{"compound": "BiRhSe", "space_group": "P2_13, cubic", "method": "DFT-r2SCAN", "elastic stiffness constant C11 [GPa]": 216, "elastic stiffness constant C12 [GPa]": 59.5, "elastic stiffness constant C44 [GPa]": 54.0}
{"compound": "K3SmAs2S8", "space_group": "C2/c, monoclinic", "method": "r²SCAN+rVV10", "elastic stiffness constant C44 [GPa]": 8.0, "elastic stiffness constant C55 [GPa]": 14.5, "elastic stiffness constant C66 [GPa]": 9.9, "elastic stiffness constant C15 [GPa]": 3.8, "elastic stiffness constant C25 [GPa]": 2.1, "elastic stiffness constant C35 [GPa]": 10.6}
{"compound": "SrCa3Zn", "space_group": "Cm, monoclinic", "method": "DFT-r2SCAN", "elastic stiffness constant C46 [GPa]": 0.1}
{"compound": "CaZr4S8", "space_group": "C2/m, monoclinic", "method": "DFT-r2SCAN", "elastic stiffness constant C46 [GPa]": -0.6}
{"compound": "V4Mn3Co", "space_group": "Pmmm, orthorhombic", "method": "DFT-r2SCAN", "elastic stiffness constant C11 [GPa]": 178, "elastic stiffness constant C12 [GPa]": 42.0, "elastic stiffness constant C13 [GPa]": 27.6, "elastic stiffness constant C22 [GPa]": 242, "elastic stiffness constant C23 [GPa]": 39.3, "elastic stiffness constant C33 [GPa]": 227}
{"compound": "SrPdBi3", "space_group": "Pmn2_1, orthorhombic", "method": "r²SCAN+rVV10", "elastic stiffness constant C44 [GPa]": 15.2, "elastic stiffness constant C55 [GPa]": 6.1, "elastic stiffness constant C66 [GPa]": 7.0}
{"compound": "CaFeRuB2", "space_group": "I-4m2", "method": "DFT-r2SCAN", "elastic stiffness constant C11 [GPa]": 236, "elastic stiffness constant C12 [GPa]": 53.1, "elastic stiffness constant C13 [GPa]": 28.7, "elastic stiffness constant C33 [GPa]": 135, "elastic stiffness constant C44 [GPa]": 30.8, "elastic stiffness constant C66 [GPa]": 114}
{"compound": "ordered ScTe0.2Se0.8", "space_group": "Immm, orthorhombic", "method": "DFT-r2SCAN", "elastic stiffness constant C11 [GPa]": 136, "elastic stiffness constant C12 [GPa]": 25.0, "elastic stiffness constant C13 [GPa]": 86.5, "elastic stiffness constant C22 [GPa]": 194, "elastic stiffness constant C23 [GPa]": 26.4, "elastic stiffness constant C33 [GPa]": 137}
{"compound": "HfPd7P2", "space_group": "I4/mmm, tetragonal", "method": "DFT-r2SCAN", "elastic stiffness constant C11 [GPa]": 246, "elastic stiffness constant C12 [GPa]": 159, "elastic stiffness constant C13 [GPa]": 136, "elastic stiffness constant C33 [GPa]": 276, "elastic stiffness constant C44 [GPa]": 63.0, "elastic stiffness constant C66 [GPa]": 64.3}
{"compound": "Ag7AlF12", "space_group": "P-1, triclinic", "method": "DFT-r2SCAN", "elastic stiffness constant C44 [GPa]": 15.5, "elastic stiffness constant C55 [GPa]": 16.8, "elastic stiffness constant C66 [GPa]": 19.3, "elastic stiffness constant C14 [GPa]": 7.4, "elastic stiffness constant C15 [GPa]": -11.4, "elastic stiffness constant C16 [GPa]": 12.7}
{"compound": "NiIr4", "space_group": "R-3m", "method": "DFT-r2SCAN", "elastic stiffness constant C11 [GPa]": 653, "elastic stiffness constant C12 [GPa]": 211, "elastic stiffness constant C13 [GPa]": 169, "elastic stiffness constant C33 [GPa]": 619, "elastic stiffness constant C44 [GPa]": 175, "elastic stiffness constant C14 [GPa]": -39.0}
{"compound": "C9H10AsNO4", "space_group": "P-1, triclinic", "method": "r²SCAN+rVV10", "elastic stiffness constant C44 [GPa]": 12.7, "elastic stiffness constant C55 [GPa]": 10.4, "elastic stiffness constant C66 [GPa]": 10.0, "elastic stiffness constant C14 [GPa]": 4.6, "elastic stiffness constant C15 [GPa]": -1.6, "elastic stiffness constant C16 [GPa]": 4.2}
{"compound": "MnPd6Al", "space_group": "P4/mmm, tetragonal", "method": "DFT-r2SCAN", "elastic stiffness constant C11 [GPa]": 204, "elastic stiffness constant C12 [GPa]": 151, "elastic stiffness constant C13 [GPa]": 156, "elastic stiffness constant C33 [GPa]": 204, "elastic stiffness constant C44 [GPa]": 84.4, "elastic stiffness constant C66 [GPa]": 79.9}
{"compound": "VCoAs", "space_group": "Pnma", "method": "DFT-r2SCAN", "elastic stiffness constant C44 [GPa]": 106, "elastic stiffness constant C55 [GPa]": 114, "elastic stiffness constant C66 [GPa]": 120}
{"compound": "Rh3Te4", "space_group": "C2/m", "method": "DFT-r2SCAN", "elastic stiffness constant C44 [GPa]": 41.0, "elastic stiffness constant C55 [GPa]": 39.2, "elastic stiffness constant C66 [GPa]": 40.6, "elastic stiffness constant C15 [GPa]": -15.7, "elastic stiffness constant C25 [GPa]": 8.4, "elastic stiffness constant C35 [GPa]": 8.5}
{"compound": "Ti8CN7", "space_group": "Fm-3m, cubic", "method": "DFT-r2SCAN", "elastic stiffness constant C11 [GPa]": 601, "elastic stiffness constant C12 [GPa]": 139, "elastic stiffness constant C44 [GPa]": 185}
{"compound": "C18H28N4O2S2Si", "space_group": "P-1", "method": "r²SCAN+rVV10", "elastic stiffness constant C44 [GPa]": 8.3, "elastic stiffness constant C55 [GPa]": 9.4, "elastic stiffness constant C66 [GPa]": 8.9, "elastic stiffness constant C14 [GPa]": 0.2, "elastic stiffness constant C15 [GPa]": -0.1, "elastic stiffness constant C16 [GPa]": 1.7}
{"compound": "La3ZnSn3", "space_group": "C2/m, monoclinic", "method": "DFT-r2SCAN", "elastic stiffness constant C46 [GPa]": -0.5}
{"compound": "EuIn2", "space_group": "P6_3/mmc, hexagonal", "method": "DFT-r2SCAN", "elastic stiffness constant C11 [GPa]": 95.6, "elastic stiffness constant C12 [GPa]": 36.1, "elastic stiffness constant C13 [GPa]": 20.0, "elastic stiffness constant C33 [GPa]": 65.9, "elastic stiffness constant C44 [GPa]": 43.6}
{"compound": "Mn3V2Si3O12", "space_group": "P-1, triclinic", "method": "r²SCAN+U", "elastic stiffness constant C24 [GPa]": -3.1, "elastic stiffness constant C25 [GPa]": 2.5, "elastic stiffness constant C26 [GPa]": 3.9, "elastic stiffness constant C34 [GPa]": 3.7, "elastic stiffness constant C35 [GPa]": 0.1, "elastic stiffness constant C36 [GPa]": -5.0}
{"compound": "Zn2CrWO6", "space_group": "P21/c", "method": "r²SCAN+U", "elastic stiffness constant C46 [GPa]": 4.0}
{"compound": "Zr3Fe4As4", "space_group": "Pm, monoclinic", "method": "DFT-r2SCAN", "elastic stiffness constant C11 [GPa]": 186, "elastic stiffness constant C12 [GPa]": 97.5, "elastic stiffness constant C13 [GPa]": 69.7, "elastic stiffness constant C22 [GPa]": 185, "elastic stiffness constant C23 [GPa]": 82.0, "elastic stiffness constant C33 [GPa]": 199}
{"compound": "Ba2Pr2Co4O11", "space_group": "P2/m, monoclinic", "method": "r²SCAN+U", "elastic stiffness constant C44 [GPa]": 93.0, "elastic stiffness constant C55 [GPa]": 68.8, "elastic stiffness constant C66 [GPa]": 76.1, "elastic stiffness constant C15 [GPa]": -1.3, "elastic stiffness constant C25 [GPa]": -0.5, "elastic stiffness constant C35 [GPa]": 0.1}
{"compound": "CaCuPtO4", "space_group": "C2/c, monoclinic", "method": "DFT-r2SCAN", "elastic stiffness constant C46 [GPa]": -13.7}